Computed values

formula & space group & method & K$_0$ [GPa] \\
\hline
WCo$_4$Al & P$\bar{3}$m1, No. 164 & EAM (force field) & 164 \\